## S substituting for Cu at the Σ5 (310)[001] symmetric tilt grain boundary in θ-CuAl2, 0.91 nm² per solute atom
PBEsol results
remark: not checked against measurements; the solute relaxes over 1 Å off that site
segregation energy from its most stable form, off the lattice sites beside an empty Cu site, in bulk CuAl2 (negative if bound) (most stable site): -0.95 eV

## substitutional S on the Cu sublattice at the Al-terminated θ-CuAl2(001)/TiN(001) coincidence interface, area per solute 0.72 nm², supercell with 1:4 surface cells, rotation angle 0°, in-plane strains in TiN of 0.3% and 0.3%
r2SCAN results
remark: not checked against measurements; an idealized interface, with no sites tried inside the TiN; the solute relaxes over 1 Å off that site
segregation energy from its most stable form, off the lattice sites beside an empty Cu site, in bulk CuAl2 (negative if bound) (most stable site): -0.70 eV